Simulation summary

Compound; Symmetry; System; Method; ΔEf [eV]
monoclinic YTa₃O₉; #11; neutral vacant O site, O-rich conditions; DFT (r2SCAN); 6.45